Simulation summary

the aqueous equilibrium [Co(CH2N5)(H2O)5]⁺ + CH2N5⁻ ⇌ [Co(CH2N5)2(H2O)4] + H2O (ligand, in any protonation state: 5-aminotetrazolate) was studied in r2SCAN-D4/SMD//B3LYP-D4 with no outer waters (remark: the same calculation in ωB97M-V/SMD missed its lab check; the method's mean absolute error on like measurements is 8.8 log units), where its log10 K_assoc at T = 25 °C equals 5.3.

Within PBE0-D3(BJ)/SMD//B3LYP-D4 with no outer waters, the reaction of [Ga(H3SiO4)(H2O)5]²⁺ with H3SiO4⁻ in water to give [Ga(H3SiO4)2(H2O)4]⁺ and H2O (ligand, in any protonation state: silicate) (remark: the same calculation in ωB97M-V/SMD missed its lab check; the method's mean absolute error on like measurements is 8.8 log units) is found to have a log10 K_assoc at T = 25 °C of 17.2.